DFT results

ωB97X-D3(BJ) predicts that gaseous RuH2(CO)4 (name: tetracarbonyldihydridoruthenium) has a largest C-Ru-H angle of 172 degrees and a H-Ru-H angle of 83 degrees.
RPBE-D3//r²SCAN+rVV10 gives octafluorocyclobutane adsorbed on hydroxylated monoclinic HfO2(-111), with 2.3 terminal OH and 2.3 bridging OH per nm² (adsorbed without dissociation, 0.76/nm²) (remark: not checked against measurements) an adsorption energy (negative if bound) of -0.20 eV.
r²SCAN+rVV10 on rescaled r²SCAN geometries gives fluorine hopping between interstitial positions in niobium trialuminide [I4/mmm, #139] (remark: not checked against measurements; a lower path may have been missed; the barrier differs much at the rougher settings that chose the path) a migration barrier for diffusion within the (001) plane (without zero-point energy) of 0.43 eV and a migration barrier for diffusion within the (001) plane (with zero-point energy from r2SCAN) of 0.41 eV.
LDA on r²SCAN+rVV10 geometries gives a freestanding TiO2 thin film with (110) surfaces and 2 cation layers derived from the orthorhombic α-PbO2-type structure (Pbcn) (clean slab, indexed to a 4.5 × 5.5 × 4.9 Å bulk cell) (remark: not checked against measurements) a surface energy (mean of both faces) of 1.0 J/m² and a magnitude of the difference between its faces' vacuum levels of 0.00 eV.